Calculated properties

Calculations on a neutral Ga vacancy in Zr4IrGa (I422) (24-atom cell) with r²SCAN yield a density of states within about 0.4 eV of the Fermi energy of 1.038 states/eV per atom.
With BEEF-vdW, we obtain for La6SnBi (P4/mmm) a density of states within about 0.4 eV of the Fermi energy of 1.337 states/eV per atom.
With HISS, we obtain for Mg incorporated on the Ti sublattice in Ti3AuC (Pm-3m) (1 of 21 replaced) a density of states within about 0.4 eV of the Fermi energy of 0.247 states/eV per atom.
With PBEsol, we obtain for Mg incorporated on the Sn sublattice in RuSn2 (I4/mcm) (1 of 16 replaced) a density of states within about 0.4 eV of the Fermi energy of 0.698 states/eV per atom.
Calculations on Co incorporated on the Ni sublattice (site 1 of 2) in SrNi4O8 (R-3m) (x_Co = 6.25%) with PBEsol yield a density of states within about 0.4 eV of the Fermi energy of 0.636 states/eV per atom, a spin polarization around the Fermi energy of 40.58 %, a net magnetic moment of the simulation cell (spin only) of 6.648 μB and a highest spin magnetic moment among all atomic sites of 1.034 μB.
Calculations on La6As3Bi2Sb (C2/m) with PBEsol yield a density of states within about 0.4 eV of the Fermi energy of 0.192 states/eV per atom and an energy relative to the composition-weighted average of La2AsBi and La2AsSb in their P4/mmm forms of -0.110 meV/atom.
With PBEsol, we obtain for cubic BaFeO3 (Pm-3m) a density of states within about 0.4 eV of the Fermi energy of 0.246 states/eV per atom, a spin polarization around the Fermi energy of -26.47 % and a highest spin magnetic moment among all atomic sites of 2.755 μB.
Calculations on Cd incorporated on the vanadium sublattice in L12 VPd3 (1 of 8 replaced) with HSE06 yield a density of states within about 0.4 eV of the Fermi energy of 0.622 states/eV per atom, a spin polarization around the Fermi energy of 41.34 % and a highest spin magnetic moment among all atomic sites of 2.300 μB.
With r²SCAN, we obtain for Al incorporated on the Cr sublattice in Cr2GaN (P6_3/mmc) (1 of 16 replaced) (remark: doubtful) a density of states within about 0.4 eV of the Fermi energy of 0.433 states/eV per atom and a highest spin magnetic moment among all atomic sites of 2.364 μB.
With r2SCAN+D3(BJ), we obtain for a neutral Ga-on-Ge antisite defect (site 3 of 3) in La2Cu3GaGe4 (P-4m2) (30-atom supercell) a density of states within about 0.4 eV of the Fermi energy of 0.263 states/eV per atom.
With vdW-DF-cx, we obtain for Mo incorporated on the W sublattice (next to 8 Nb) in TaNb3W4 (Pmmm) (x_Mo = 6.25%) a density of states within about 0.4 eV of the Fermi energy of 0.746 states/eV per atom.
With HSEsol, we obtain for Si substituting for Sb (next to 3 Ag) in Ba2AgAuSb2 (P-6m2) (1 in 8) a density of states within about 0.4 eV of the Fermi energy of 0.168 states/eV per atom.